Computed values

[r²SCAN+rVV10] ZnGd2Sb4 (space group P-4m2): electrons per atom (filled shells, Gd 5d) = 2.2, band centre from the Fermi level (filled shells, Gd 5d) = -2.76 eV, electrons per atom (filled shells, Gd 4f) = 7.1, band centre from the Fermi level (filled shells, Gd 4f) = -5.55 eV, electrons per atom (filled shells, Zn 3d) = 9.9, band centre from the Fermi level (filled shells, Zn 3d) = -7.71 eV
[r²SCAN] SnMo4GeC2 (space group P-6m2): electrons per atom (filled shells, Ge 4s) = 1.4, band centre from the Fermi level (filled shells, Ge 4s) = -9.44 eV, electrons per atom (filled shells, Ge 4p) = 2.7, band centre from the Fermi level (filled shells, Ge 4p) = -3.87 eV, electrons per atom (filled shells, C 2p) = 3.1, band centre from the Fermi level (filled shells, C 2p) = -5.59 eV
[r²SCAN] GaPtV4 (space group Cmc2_1): electrons per atom (filled shells, V 3d) = 3.9, band centre from the Fermi level (filled shells, V 3d) = -1.61 eV, electrons per atom (filled shells, Pt 5d) = 8.9, band centre from the Fermi level (filled shells, Pt 5d) = -4.38 eV, electrons per atom (filled shells, Ga 4s) = 1.2, band centre from the Fermi level (filled shells, Ga 4s) = -7.24 eV
[r²SCAN] PtNi3 (space group Pmm2): electrons per atom (filled shells, Ni 3d) = 8.8, band centre from the Fermi level (filled shells, Ni 3d) = -2.13 eV, electrons per atom (filled shells, Pt 5d) = 9.0, band centre from the Fermi level (filled shells, Pt 5d) = -4.19 eV
[r²SCAN] NpPbNa2O6 (space group P2_1/c): electrons per atom (filled shells, Pb 6s) = 1.0, band centre from the valence band top (filled shells, Pb 6s) = -7.30 eV, electrons per atom (filled shells, Pb 6p) = 0.9, band centre from the valence band top (filled shells, Pb 6p) = -3.95 eV, electrons per atom (filled shells, Np 6d) = 1.7, band centre from the valence band top (filled shells, Np 6d) = -3.43 eV
[r²SCAN] IrNi12Ge3 (space group P4/mmm): electrons per atom (filled shells, Ni 3d) = 8.8, band centre from the Fermi level (filled shells, Ni 3d) = -2.15 eV, electrons per atom (filled shells, Ir 5d) = 8.0, band centre from the Fermi level (filled shells, Ir 5d) = -3.60 eV, electrons per atom (filled shells, Ge 4s) = 1.5, band centre from the Fermi level (filled shells, Ge 4s) = -9.93 eV
[r²SCAN] Yb4Ni13C4 (space group Cmmm): electrons per atom (filled shells, C 2p) = 3.4, band centre from the Fermi level (filled shells, C 2p) = -5.48 eV
[r²SCAN] Pt6PdSb2 (space group Immm): electrons per atom (filled shells, Sb 5p) = 3.1, band centre from the Fermi level (filled shells, Sb 5p) = -5.13 eV
[r²SCAN] In2Mg3Ca (space group C2/m): electrons per atom (filled shells, In 5s) = 1.5, band centre from the Fermi level (filled shells, In 5s) = -5.72 eV, electrons per atom (filled shells, In 5p) = 3.4, band centre from the Fermi level (filled shells, In 5p) = -2.28 eV
[r²SCAN+rVV10] FrCmPo2 (space group R-3m): electrons per atom (filled shells, Cm 6d) = 1.8, band centre from the valence band top (filled shells, Cm 6d) = -2.38 eV, electrons per atom (filled shells, Cm 5f) = 7.1, band centre from the valence band top (filled shells, Cm 5f) = -3.42 eV, electrons per atom (filled shells, Po 6p) = 4.7, band centre from the valence band top (filled shells, Po 6p) = -1.54 eV
[r²SCAN+rVV10] TbLa2Tl3S6 (space group C2/m): electrons per atom (filled shells, Tl 6s) = 1.9, band centre from the valence band top (filled shells, Tl 6s) = -4.34 eV, electrons per atom (filled shells, Tl 6p) = 0.9, electrons per atom (filled shells, La 5d) = 1.7, electrons per atom (filled shells, La 4f) = 0.2, band centre from the valence band top (filled shells, La 4f) = -1.72 eV
[r²SCAN+rVV10] titanium triselenide (space group P2_1/m): electrons per atom (filled shells, Ti 3d) = 2.7, band centre from the valence band top (filled shells, Ti 3d) = -2.49 eV, electrons per atom (filled shells, Se 4p) = 4.3, band centre from the valence band top (filled shells, Se 4p) = -3.34 eV
[r²SCAN] RhTiSi (space group P-62m): electrons per atom (filled shells, Ti 3d) = 2.9, band centre from the Fermi level (filled shells, Ti 3d) = -2.15 eV, electrons per atom (filled shells, Rh 4d) = 8.3, band centre from the Fermi level (filled shells, Rh 4d) = -3.47 eV, electrons per atom (filled shells, Si 3p) = 3.0, band centre from the Fermi level (filled shells, Si 3p) = -3.81 eV
[r²SCAN] Fe2Mn3Ge3 (space group P6_3/mcm): electrons per atom (filled shells, Ge 4p) = 3.3, band centre from the Fermi level (filled shells, Ge 4p) = -4.44 eV
[r²SCAN+rVV10] C12H8CdN8 (space group C2/c): electrons per atom (filled shells, H 1s) = 0.7, band centre from the valence band top (filled shells, H 1s) = -6.17 eV
[r²SCAN] LaCa2SbO6 (space group R-3): electrons per atom (filled shells, Sb 5p) = 1.1, band centre from the valence band top (filled shells, Sb 5p) = -3.70 eV, electrons per atom (filled shells, O 2p) = 5.1, band centre from the valence band top (filled shells, O 2p) = -1.46 eV
[r²SCAN] Sn2CoSr (space group Cmcm): electrons per atom (filled shells, Co 3d) = 7.9, band centre from the Fermi level (filled shells, Co 3d) = -1.81 eV, electrons per atom (filled shells, Sn 5s) = 1.5, band centre from the Fermi level (filled shells, Sn 5s) = -7.37 eV, electrons per atom (filled shells, Sn 5p) = 3.2, band centre from the Fermi level (filled shells, Sn 5p) = -2.42 eV
[r²SCAN+U] V3O4F2 (space group P-1): electrons per atom (filled shells, V 3d) = 3.0, band centre from the valence band top (filled shells, V 3d) = -2.99 eV, electrons per atom (filled shells, O 2p) = 4.9, band centre from the valence band top (filled shells, O 2p) = -4.31 eV, electrons per atom (filled shells, F 2p) = 5.6, band centre from the valence band top (filled shells, F 2p) = -6.55 eV
[r²SCAN] Cu2GdO4 (space group C2/c): electrons per atom (filled shells, O 2p) = 5.0, band centre from the valence band top (filled shells, O 2p) = -3.47 eV
[r²SCAN+rVV10] C4H14CdCl2N2O5S (space group P2_1): electrons per atom (filled shells, N 2p) = 3.7, band centre from the valence band top (filled shells, N 2p) = -6.76 eV, electrons per atom (filled shells, H 1s) = 0.6, band centre from the valence band top (filled shells, H 1s) = -5.51 eV, electrons per atom (filled shells, Cd 4d) = 10, band centre from the valence band top (filled shells, Cd 4d) = -6.06 eV
[r²SCAN] LiBa4CuO10C2 (space group I-42m): electrons per atom (filled shells, Ba 5p) = 5.9, band centre from the valence band top (filled shells, Ba 5p) = -11.03 eV, electrons per atom (filled shells, Cu 3d) = 9.0, band centre from the valence band top (filled shells, Cu 3d) = -3.07 eV, electrons per atom (filled shells, C 2p) = 1.4, band centre from the valence band top (filled shells, C 2p) = -6.71 eV
[r²SCAN] Nb4TiSr3O15 (space group Pc): electrons per atom (filled shells, Ti 3d) = 2.0, band centre from the valence band top (filled shells, Ti 3d) = -2.98 eV, electrons per atom (filled shells, Nb 4d) = 2.5, band centre from the valence band top (filled shells, Nb 4d) = -3.93 eV, electrons per atom (filled shells, O 2p) = 4.9, band centre from the valence band top (filled shells, O 2p) = -2.40 eV
[r²SCAN] Pt9In2Ga (space group P4/mmm): electrons per atom (filled shells, Ga 4s) = 1.3, band centre from the Fermi level (filled shells, Ga 4s) = -6.74 eV, electrons per atom (filled shells, Ga 4p) = 2.1, band centre from the Fermi level (filled shells, Ga 4p) = -4.95 eV
[r²SCAN] Ga2AuPd7 (space group I4/mmm): electrons per atom (filled shells, Pd 4d) = 9.4, band centre from the Fermi level (filled shells, Pd 4d) = -2.47 eV, electrons per atom (filled shells, Au 5d) = 9.7, band centre from the Fermi level (filled shells, Au 5d) = -3.99 eV, electrons per atom (filled shells, Ga 4s) = 1.2, band centre from the Fermi level (filled shells, Ga 4s) = -6.92 eV
[r²SCAN+rVV10] Hg3TeS2 (space group Cc): electrons per atom (filled shells, S 3p) = 5.0, band centre from the Fermi level (filled shells, S 3p) = -3.03 eV
[r²SCAN] Al3KRb2F12 (space group R-3m): electrons per atom (filled shells, Rb 4p) = 6.0, band centre from the valence band top (filled shells, Rb 4p) = -6.72 eV, electrons per atom (filled shells, K 3p) = 6.0, band centre from the valence band top (filled shells, K 3p) = -8.77 eV, electrons per atom (filled shells, Al 3p) = 0.5, band centre from the valence band top (filled shells, Al 3p) = -3.47 eV
[r²SCAN] YGa2Sn (space group P4/mmm): electrons per atom (filled shells, Y 4d) = 2.4, band centre from the Fermi level (filled shells, Y 4d) = -2.80 eV, electrons per atom (filled shells, Ga 4s) = 1.3, band centre from the Fermi level (filled shells, Ga 4s) = -5.81 eV, electrons per atom (filled shells, Ga 4p) = 1.9, band centre from the Fermi level (filled shells, Ga 4p) = -3.30 eV
[r²SCAN] Ca3Rh2Ga4 (space group C2/m): electrons per atom (filled shells, Rh 4d) = 8.5, band centre from the Fermi level (filled shells, Rh 4d) = -2.30 eV, electrons per atom (filled shells, Ga 4s) = 1.3, band centre from the Fermi level (filled shells, Ga 4s) = -6.48 eV, electrons per atom (filled shells, Ga 4p) = 2.5, band centre from the Fermi level (filled shells, Ga 4p) = -2.60 eV
[r²SCAN] Ni5GaS (space group P4/mmm): electrons per atom (filled shells, S 3p) = 4.6, band centre from the Fermi level (filled shells, S 3p) = -7.36 eV
[r²SCAN] In5ZnCa (space group P4/mmm): electrons per atom (filled shells, Zn 3d) = 9.9, band centre from the Fermi level (filled shells, Zn 3d) = -7.85 eV, electrons per atom (filled shells, In 5s) = 1.3, band centre from the Fermi level (filled shells, In 5s) = -5.19 eV, electrons per atom (filled shells, In 5p) = 2.2, band centre from the Fermi level (filled shells, In 5p) = -3.08 eV
[r²SCAN] Pt2USi2 (space group P4/nmm): electrons per atom (filled shells, Si 3p) = 2.7, band centre from the Fermi level (filled shells, Si 3p) = -4.25 eV
[r²SCAN] Al16Ni3Zr4 (space group P4/mmm): electrons per atom (filled shells, Zr 4d) = 3.4, band centre from the Fermi level (filled shells, Zr 4d) = -2.76 eV, electrons per atom (filled shells, Ni 3d) = 9.0, band centre from the Fermi level (filled shells, Ni 3d) = -3.06 eV, electrons per atom (filled shells, Al 3p) = 2.2, band centre from the Fermi level (filled shells, Al 3p) = -4.10 eV